According to rev-vdW-DF2//r2SCAN+rVV10, bis(hexafluoroacetylacetonato)copper adsorbed on Cu(111) (clean surface) (surface cell area 1.48 nm²) (remark: this method missed its lab check on desorption; a lower, reacted state exists; the adsorbed molecule has a nearly broken bond) has a molecular adsorption energy (negative if bound) of -1.36 eV.